wurtzite indium(III) nitride (#186), (10-10) face, film thickness 12.3 Å by DFT-PBE (remark: doubtful: it includes the strain energy of another functional's geometry) => surface energy σ 1.26 J/m^2
VTa<sub>2</sub>C<sub>3</sub> (#71), (001) face, film thickness 18.3 Å by DFT (LDA) => surface energy σ 4.03 J/m^2
SnMg<sub>2</sub>S<sub>3</sub> (#71), (010) face, film thickness 8.2 Å by DFT-r2SCAN => surface energy σ 0.29 J/m^2
LAO (#140), (100) face, film thickness 10.8 Å by PBE+D3(BJ) (remark: doubtful: it includes the strain energy of another functional's geometry) => surface energy σ 1.64 J/m^2